Calculated properties

| formula | case | theory | remark | Arrhenius activation energy of desorption of the gaseous product (250 °C) [eV] | log10 of the rate constant of desorption of the gaseous product in s⁻¹ (250 °C) |
|---|---|---|---|---|---|
| monoclinic HfO₂(1̄11) hydroxylated to 2.3 OH/nm² at terminal sites and 2.3 OH/nm² at bridging sites | reaction Ru(dmbd)(CO)3 → Ru(dmbd)(CO)2* + CO (Ru(dmbd)(CO)3 = tricarbonyl(2,3-dimethylbutadiene)ruthenium), 1.31 nm² supercell, gas pressure 10 Pa | transition-state theory on rev-vdW-DF2//r2SCAN+rVV10 | not checked against measurements; with estimated vibrations | 0.53 | 8.5 |